Calculated properties

bare GaN(10-10), ordered monolayer of the thiol C2H6S (R-SH → RS* + H*, R = ethyl, H* on a surface anion), 2.43 molecules per nm², 2 per cell by r2SCAN+rVV10 on rev-vdW-DF2 geometries (remark: this kind of calculation missed its lab check; such changes were mostly too negative) → change in work function after coating, taken as the vacuum-level step with band bending neglected -0.72 eV